reaction Mo((CH3)3CN)2(N(CH3)2)* → Mo((CH3)3CN)(N(CH3)2)* + (CH3)3CN* on Mo(321)
functional: RPBE//rev-vdW-DF2
activation barrier from the adsorbed reactant: 0.64 eV